MoTeSe [R3m] | r2SCAN and r2SCAN+rVV10 | electronic permittivity: 14.6 | ionic permittivity: 0.86 | refractive index: 3.82 | birefringence: 1.421 | reflectance below the gap: 0.342 | electronic polarisability: 13.5 Å³ per formula unit
Ba2Sr(PO4)2 [R-3m] | r2SCAN meta-GGA | volume: 14.2 Å³/atom
NaPO3NH3 (sodium hydrogen phosphoramidate) [P63] | r2SCAN meta-GGA | volume: 9.5 Å³/atom
PdK4P2S8 [P-1] | r2SCAN + SOC | undoped conductivity over relaxation time (900 K): 4.6e-05 ×10¹⁸ per Ω m s
MgCaSrSbP [Cmc21] | HSE06 + SOC | undoped Seebeck coefficient with scattering by density of states (900 K): -607 μV/K
BiCa2SrN [P4/mmm], temp. 300 K | r2SCAN+rVV10 | lattice thermal conductivity within one 100 nm grain (a): 3.8 W/(m K) | lattice thermal conductivity within one 100 nm grain (b): 3.8 W/(m K) | lattice thermal conductivity within one 100 nm grain (c): 2.7 W/(m K)
D019 Rh3Mo | r2SCAN meta-GGA | resistivity rise at 300 K: 0.37 % per K | resistivity at 77 K: 2.4 μΩ cm | resistivity of 8nm wire along best of three axes at 300 K: 27 μΩ cm | current weighted mean free path at 300 K: 6.2 nm | Drude lifetime at 300 K: 10 fs | electronic thermal conductivity by Wiedemann Franz at 300 K: 37 W/(m K)
HfS2 (hafnium(IV) sulfide) [R-3m], negative charge carriers (e⁻) | HSE06 + SOC | highest power factor over relaxation time (300 K): 15 ×10¹⁰ W/(m K² s) | highest power factor over relaxation time (600 K): 42 ×10¹⁰ W/(m K² s) | highest power factor over relaxation time (900 K): 75 ×10¹⁰ W/(m K² s)
MoO3 (molybdic oxide) [P4/nmm] | HSE06 + SOC | undoped conductivity over relaxation time (a, 600 K): 0.014 ×10¹⁸ per Ω m s | undoped conductivity over relaxation time (a, 900 K): 0.29 ×10¹⁸ per Ω m s | undoped conductivity over relaxation time (c, 600 K): 2.3e-06 ×10¹⁸ per Ω m s | undoped conductivity over relaxation time (c, 900 K): 4.4e-05 ×10¹⁸ per Ω m s
HgCu2GeSe2S2 [Fmm2], negative charge carriers (e⁻) | HSE06 + SOC | Seebeck coefficient at 300 K (doping 1e+18 per cm³): -223 μV/K | Seebeck coefficient at 300 K (doping 1e+19 per cm³): -78 μV/K | Seebeck coefficient at 300 K (doping 1e+20 per cm³): -31 μV/K
BaCr2P4O14 [P-1] | r2SCAN+U and HSE06 | electronic permittivity: 2.81 | ionic permittivity: 3.86 | refractive index: 1.68 | birefringence: 0.033 | reflectance below the gap: 0.064 | electronic polarisability: 24.9 Å³ per formula unit
FeGa2P3O12 [C2] | r2SCAN+U and HSE06 | largest shear thickness coupling k2: 3.9 % | largest clamped film e31f: 0.28 C/m² | largest harvesting figure: 1.5 GPa
Sr3SeS2 [P-3m1], negative charge carriers (e⁻) | r2SCAN + SOC | Seebeck coefficient at 300 K (doping 1e+18 per cm³): -495 μV/K | Seebeck coefficient at 300 K (doping 1e+19 per cm³): -300 μV/K | Seebeck coefficient at 300 K (doping 1e+20 per cm³): -124 μV/K | Seebeck coefficient at 300 K (doping 1e+21 per cm³): -32 μV/K
InAuSe2 [I-42m], mobile holes (h⁺) | r2SCAN + SOC | Seebeck coefficient at 900 K (doping 1e+18 per cm³): 727 μV/K | Seebeck coefficient at 900 K (doping 1e+19 per cm³): 529 μV/K | Seebeck coefficient at 900 K (doping 1e+20 per cm³): 332 μV/K | Seebeck coefficient at 900 K (doping 1e+21 per cm³): 140 μV/K
SrCa5O6 [C2/m], electrons | r2SCAN + SOC | highest power factor over relaxation time (300 K): 11 ×10¹⁰ W/(m K² s) | highest power factor over relaxation time (600 K): 32 ×10¹⁰ W/(m K² s) | highest power factor over relaxation time (900 K): 55 ×10¹⁰ W/(m K² s)
NaZnSiO4H [P212121] | r2SCAN meta-GGA | largest Pockels coefficient: 0.05 pm/V | largest n3r: 0.21 pm/V | largest n3r over the permittivity along the field: 0.03 pm/V
SnMgAg2S4 [P-42m] | r2SCAN meta-GGA | energy of formation: -0.65 eV/atom
BiCa4AsO [I4mm], mobile holes (h⁺) | r2SCAN + SOC | Seebeck coefficient at 300 K (doping 1e+18 per cm³): 387 μV/K | Seebeck coefficient at 300 K (doping 1e+19 per cm³): 201 μV/K | Seebeck coefficient at 300 K (doping 1e+20 per cm³): 73 μV/K | Seebeck coefficient at 300 K (doping 1e+21 per cm³): 29 μV/K
RePbO4Cl [Pmn21] | r2SCAN meta-GGA | mean phonon frequency (Pb): 57 cm-1 | mean phonon frequency (Re): 195 cm-1 | mean phonon frequency (O): 456 cm-1 | mean phonon frequency (Cl): 133 cm-1
SrLiSbS3 [P21/c], negative charge carriers (e⁻) | HSE06 + SOC | Seebeck coefficient at 600 K (doping 1e+18 per cm³): -506 μV/K | Seebeck coefficient at 600 K (doping 1e+19 per cm³): -310 μV/K | Seebeck coefficient at 600 K (doping 1e+20 per cm³): -137 μV/K | Seebeck coefficient at 600 K (doping 1e+21 per cm³): -42 μV/K
Ga4HgP4Se [R3m], negative charge carriers (e⁻) | HSE06 + SOC | Seebeck coefficient at 300 K (doping 1e+18 per cm³): -233 μV/K | Seebeck coefficient at 300 K (doping 1e+19 per cm³): -107 μV/K | Seebeck coefficient at 300 K (doping 1e+20 per cm³): -112 μV/K | Seebeck coefficient at 300 K (doping 1e+21 per cm³): -45 μV/K
GaLiGeO4 [R-3] | r2SCAN meta-GGA | mean on site force constant (Li): 84 N/m | mean on site force constant (Ga): 392 N/m | mean on site force constant (Ge): 580 N/m | mean on site force constant (O): 280 N/m
SrTe2F10 [C2/c] | r2SCAN+rVV10 | vibrational free energy (50 K): 48 meV/atom | vibrational free energy (100 K): 45 meV/atom | vibrational free energy (200 K): 30 meV/atom | vibrational free energy (298 K): 6 meV/atom | vibrational free energy (600 K): -107 meV/atom | vibrational free energy (1000 K): -315 meV/atom
ZnIr2Se4 [Fd-3m], holes | HSE06 + SOC | Seebeck coefficient at 600 K (doping 1e+18 per cm³): 766 μV/K | Seebeck coefficient at 600 K (doping 1e+19 per cm³): 568 μV/K | Seebeck coefficient at 600 K (doping 1e+20 per cm³): 370 μV/K | Seebeck coefficient at 600 K (doping 1e+21 per cm³): 176 μV/K